First-principles data

TbCu4Ag (111) in F-43m, No. 216, slab: large
functional: r²SCAN
adsorption energy of H by r2SCAN: -0.59 eV
adsorption energy of S by r2SCAN: -2.90 eV
adsorption energy of H less that of S by r2SCAN: 2.31 eV

Ti3CrAl2 (001) in Cmmm, No. 65
functional: r²SCAN
adsorption energy of H by r2SCAN: -0.89 eV
adsorption energy of OH by r2SCAN: -2.095 eV
adsorption energy of H less that of OH by r2SCAN: 1.21 eV

Zr5Te4 in I4/m, (110) surface
functional: r²SCAN
adsorption energy of H by r2SCAN: -0.74 eV

Zr4TiN4 in C2/m, (31-2) surface, slab: large
functional: r²SCAN
adsorption energy of H by r2SCAN: -0.75 eV

TaGe (110) in Pnma, No. 62, slab: large
functional: r²SCAN
adsorption energy of H by r2SCAN: -0.265 eV

Zr6Co2N in C2/m, (001) surface, slab: large
functional: r²SCAN
adsorption energy of H by r2SCAN: -1.08 eV

Cu3Au4 in I4/mmm, (001) surface
functional: r²SCAN
adsorption energy of H by r2SCAN: 0.19 eV
adsorption energy of OOH by r2SCAN: 4.148 eV
adsorption energy of H less that of OOH by r2SCAN: -3.96 eV

MnNi4Ga3 in R-3m, (01-18) surface
functional: r²SCAN
adsorption energy of H by r2SCAN: -0.68 eV
adsorption energy of CO by r2SCAN: -1.656 eV
adsorption energy of H less that of CO by r2SCAN: 0.97 eV